B on Si's site next to C on N's site in β-Si3N4 [P63/m] (charge -1, spin 1/2, on the N site with 3 Si at a mean 1.73 Å, about Cs symmetry, nucleus: N with 3 Si at 1.73 to 1.75 Å, 2.95 Å from the atom with the most spin, mean of 2 alike) was studied in PBEsol on HSE06 geometries, where its ¹⁴N isotropic hyperfine coupling constant equals 2.83 MHz, its ¹⁴N anisotropic hyperfine constant b (A∥ = a + 2b) equals 0.77 MHz, its ¹⁴N NQCC equals -2.16 MHz and its spin-up minus spin-down electron count in the atom's Voronoi cell equals 0.013 electrons.